Calculated properties

crystal	space group	case	functional	remark	result
Co₆HfTi₂Si₆	Fmmm, no. 69	-	r2SCAN meta-GGA	-	formation energy -0.60 eV per atom
SrSn₂Se₃	Pmc2₁, no. 26	(010) facet, 11.0 Å thin film	HSE06 hybrid DFT	-	ionization potential 5.22 eV
Sr₂NiGe	R3m, no. 160	(112̄0) facet, 10.5 Å thin film	DFT-LDA	-	work function 3.02 eV
LaSc2NO2	P-3m1	neutral N vacancy, 24-atom cell	DFT (PBEsol)	-	density of states within about 0.4 eV of the Fermi level 0.350 states/eV per atom
Y₂Pt₄Al₃Sn	C222, no. 21	Co substitutional on Pt (site 1 of 3), site fraction 1/12	r2SCAN meta-GGA	-	density of states within about 0.4 eV of the Fermi level 0.442 states/eV per atom
MgAgF₄	P2₁/c, no. 14	(001) facet, 13.5 Å thin film	r2SCAN+SOC	-	work function 7.16 eV
Rh₅Cu	C2/m, no. 12	(110) facet, 13.6 Å thin film	r2SCAN meta-GGA	-	density of states within about 0.2 eV of the Fermi level 1.589 states/eV per atom
In5P2As3	C2	(100) surface, 19.0 Å film	r2SCAN meta-GGA	-	electron affinity 3.85 eV
CaPtSn	P6̄2m, no. 189	-	PET-OMat-S (machine-learned potential)	-	volume 22.6 Å³ per atom
Sc₂CoSiGe	C2/m, no. 12	-	r2SCAN meta-GGA	-	volume 16.3 Å³ per atom
LaYNi₂Ge₄	C2, no. 5	Sb substitutional on Ge (site 1 of 4), site fraction 1/16	DFT (PBEsol)	-	substitution energy 0.49 eV
Ir₄Co	-	(0001) surface slab, around 11 Å thick, {111} surface in the parent cubic setting, substitutional Rh on the outermost Ir sites	DFT-LDA	-	calculated band gap 0.00 eV
Ti₃Ga₂N	P4₁32, no. 213	(001) facet, 10.2 Å thin film	r2SCAN meta-GGA	-	work function 3.79 eV
Sc8AsP3Se4	R-3m	-	SevenNet-0 (machine-learned potential)	-	bulk modulus 82 GPa
Co₂GaGe	Fm3̄m, no. 225	-	HSE12s	-	density of states within about 0.2 eV of the Fermi level 0.351 states/eV per atom; spin polarisation near the Fermi level -58.17 %; largest spin moment on one atom 1.333 μB
Ta3RhPt2	P4/mmm	-	DFT (PBEsol)	-	volume 15.7 Å³ per atom
BaSc2Pt2	I4/mmm	neutral Sc-on-Pt antisite, 25-atom cell, from the pure elements	r2SCAN meta-GGA	-	formation energy 4.16 eV
InScO₃	P6₃/mmc, no. 194	-	DFT (PBEsol)	-	lattice constant a 3.431 Å; lattice constant c 12.54 Å; density 5.399 g/cm³; mean distance to the nearest neighbour 2.082 Å; shortest distance between two atoms 1.981 Å
W₂Au₁₀Zn₃Pd	Amm2, no. 38	-	r2SCAN meta-GGA	-	density of states within about 0.4 eV of the Fermi level 0.441 states/eV per atom; energy of mixing from WAu5Pd2 and WAu5Zn2 in the Fmmm structure -21.65 meV/atom
α-Li₂O	-	Re substitutional on Li, site fraction 1/32	DFT (PBEsol)	-	net spin moment of the cell 4 μB
CdGePAs	Cc	-	DFT (PBEsol)	-	volume 23.5 Å³ per atom
Ca2AuGe2	C2/m	Ti substituting for Ca (11-fold site), 1 in 12	BEEF-vdW	doubtful: it includes the strain energy of another functional's geometry	substitution energy 1.85 eV
HfAgZn	-	(101̄0) surface slab, ≈13-Å-thick layer with the outermost Ag substituted by Au, indices in the ordered crystal's lattice basis	HSE06 hybrid DFT	-	calculated band gap 0.00 eV
Hf₃NbN₄	R3̄m, no. 166	-	r2SCAN meta-GGA	-	density of states within about 0.2 eV of the Fermi level 0.323 states/eV per atom
WMo4S4Se6	Cm	-	HSE06+D3(BJ)	-	calculated band gap 1.45 eV
WB₄	P6₃/mmc, no. 194	(101̄0) facet, 5.1 Å thin film	r2SCAN meta-GGA	-	density of states within about 0.2 eV of the Fermi level 0.277 states/eV per atom
CsCuF₃	I4/mcm, no. 140	neutral interstitial H atom, 30-atom simulation cell, with respect to the elemental phases	r2SCAN meta-GGA	-	formation energy 0.03 eV
CdSiAs₂	P4̄m2, no. 115	In substitutional on Si, site fraction 1/8	HSE06 hybrid DFT	-	density of states within about 0.4 eV of the Fermi level 0.236 states/eV per atom
SnSi₇C₈	Fmm2, no. 42	P substitutional on Si (site 1 of 3), site fraction 1/14	HSE06 hybrid DFT	-	calculated widest gap near the Fermi level 2.115 eV; calculated gap between filled and empty levels 0.000 eV
V₃B₂	P4/mbm, no. 127	(101) facet, 9.2 Å thin film	PET-MAD-S 1.6 (machine-learned potential)	-	surface energy 4.11 J/m²
Cd₂Hg₂SSe₃	Amm2, no. 38	-	MACE-MPA-0 (machine-learned potential)	-	volume 29.7 Å³ per atom
Co₂HfCSi	Cmcm, no. 63	neutral C vacancy, 30-atom host supercell	DFT (PBEsol)	-	density of states within about 0.4 eV of the Fermi level 0.694 states/eV per atom